First-principles data

Crystal, Space group, System, Method, Remark, Result
SiH2I adsorbed on Ru/Si-terminated CsCl-type RuSi(110) precovered with 5.1 I per nm², -, 0.97 nm² cell, rev-vdW-DF2, -, net Bader charge of the adsorbate 0.17 e; adsorption-induced work function change 0.03 eV; highest adsorbate normal-mode frequency (harmonic approximation) 2105 1/cm
solid LaF₃, P-3c1, etch reaction LaF3(s) + 2 H2O(g) → LaF(OH)2(g) + 2 HF(g), ωB97M-V//r2SCAN+rVV10, only r2SCAN+rVV10 has a lab check's verdict, overall ΔE per removed atom 6.10 eV